Calculated properties

optPBE-vdW gives gallium orthoniobate (GaNbO4) (No. 30) an energy relative to the C2/m structure of 19.92 meV/atom.
DFT-LDA gives AlNbO4 (I41md) (remark: doubtful: it includes the strain energy of another functional's geometry) an energy relative to the C2/m structure of 44.50 meV/atom.
SCAN predicts that WAlO4 (No. 65) (remark: doubtful: it includes the strain energy of another functional's geometry) has an energy relative to the C2/m structure of 49.57 meV/atom.
r²SCAN-L predicts that SiSSe (Cmmm) (remark: doubtful: it includes the strain energy of another functional's geometry) has an energy relative to the C2/m structure of 5.42 meV/atom.
DFT-LDA predicts that CsBeAs (P4/nmm) (remark: doubtful: it includes the strain energy of another functional's geometry) has an energy relative to the C2/m structure of 86.95 meV/atom.
LAK gives molybdenum diarsenide (MoAs2) (No. 12) (relaxed from C2) (remark: doubtful: it includes the strain energy of another functional's geometry) an energy relative to the C2/m structure of -0.01 meV/atom.
HSE06 hybrid DFT predicts that AgBiO2 (P21/m) (remark: doubtful: it includes the strain energy of another functional's geometry) has an energy relative to the C2/m structure of -16.93 meV/atom.